First-principles data

Calculations on the reaction Ru(dmpd)2 → C14H21Ru* + H* (by C-H scission; Ru(dmpd)2 = bis(2,4-dimethylpentadienyl)ruthenium) at a full inhibitor layer of bis(dimethylamino)dimethylsilane (bound by SiMe2(NMe2)2 → SiC6H17N2* + ½ H2; 1.9 per nm²), less one molecule per cell, on clean (0001) facet of Ru (in-plane cell area 1.57 nm²) with r2SCAN+rVV10 (remark: a spectator ligand has slipped on or left its metal; an unconfirmed saddle; the inhibitors move aside, over an unknown barrier) yield a Bader atomic charge of the Ru atom taking part in the reaction, at the transition state of 0.13 e, a Bader atomic charge of the C atom taking part in the reaction, at the transition state of -0.31 e and a Bader atomic charge of the H atom taking part in the reaction, at the transition state of -0.07 e.